Computed values

Within RPBE, Ti at the Σ13 (510) symmetric tilt grain boundary about [001] in fcc Al (one solute atom per 1.22 nm²) (remark: the same calculation in r2SCAN missed its lab check; may depend on the cell's size) is found to have a min E_seg vs. substitutional solute in bulk Al (E_seg < 0: segregation favored) of -0.12 eV.